Calculated properties

An O atom (bonded to 2 In and 1 Ga; 2.49 Å from the defect) at an O vacancy (charge +2; the missing O was bonded to 2 In and 2 Zn; nearest metals In at 2.2 Å, In at 2.4 Å, Zn at 2.7 Å, Zn at 2.9 Å and Zn at 3.1 Å) in amorphous InGaZnO$_4$ quenched at 270 K/ps was studied in r2SCAN (remark: such values missed their lab check; a learned potential made the glass), where its quadrupole coupling C_Q of ¹⁷O equals 4.43 MHz and its field-gradient asymmetry η equals 0.66.